Computed values

MgCu2SiTe3S (Pc) was studied in r2SCAN meta-GGA, where its volume equals 25.2 A^3/atom.
Pt2Pd5 (C2/m) was studied in HSE12s, where its theoretical band-gap energy equals 0.00 eV.
Within r2SCAN+SOC, Bi substituting for Nb (site 1 of 2) in HfNbN2 (P-6m2) (1 in 12) is found to have a density of states within about 0.4 eV of the Fermi energy of 0.285 states/eV per atom.
A Ni substitutional on Al (site 1 of 2) in D022 NbAl3 (1-in-27 replacement) was studied in DFT (PBEsol), where its substitutional energy equals 1.06 eV.
ordered Cd0.75Hg0.25Se (Pm) was studied in DD-RSH-CAM, where its theoretical largest gap near EF equals 1.416 eV and its theoretical energy gap between occupied and unoccupied states equals 1.416 eV.
A Sc substitutional on Y in YAgCu (I4mm) (1-in-9 replacement) was studied in r2SCAN meta-GGA, where its density of states within about 0.4 eV of the Fermi energy equals 0.380 states/eV per atom.
A neutral As interstitial in ordered Ga0.25Al0.75As (Cm) (vs. pure elements, 32 atoms/cell) was studied in r2SCAN meta-GGA, where its E_f equals 3.69 eV.
CrB-type VB (100) (Cmcm) (7.5 Å thick film) was studied in HSE06 hybrid DFT, where its WF equals 3.96 eV.
B2 ThSe (110) (5.1 Å thick film) was studied in r2SCAN meta-GGA, where its WF equals 2.47 eV.
Sr2SbSnP (010) (P21/m) (13.2 Å thick film) was studied in HSE06 hybrid DFT, where its average nearest-neighbor distance ⟨dNN⟩ equals 2.777 Å, its slab thickness between the outermost nuclei equals 11.84 Å and its shortest nearest-neighbor distance equals 2.405 Å.
Within r2SCAN meta-GGA, a neutral Au vacancy in RhAuCu2 (P4/mmm) (32-atom simulation cell) is found to have an average nearest-neighbor outward relaxation at the defect site of -0.068 Å and a maximum host-atom displacement of 0.117 Å.
SrBiBS4 (001) (C2/m) (14.6 Å thick film) was studied in WC, where its electron affinity χ equals 3.95 eV.
Mg3ScNi4 (P4/mmm) was studied in MACE-MPA-0 (machine-learned potential), where its E_f equals -0.24 eV per atom.
Within MVS, SrMg4La5 (P4/mmm) is found to have a density of states within about 0.4 eV of the Fermi energy of 1.028 states/eV per atom.
A neutral Ti vacancy in ordered Zr0.75Ti0.25N (P-1) (32-atom simulation cell) was studied in BEEF-vdW, where its density of states within about 0.4 eV of the Fermi energy equals 0.324 states/eV per atom.
Mg3PtAl3Ge2 (P-62m) was studied in PET-OMAD-S (machine-learned potential), where its min. optical phonon freq. at Γ (imag. as negative) equals 118.7 cm⁻¹.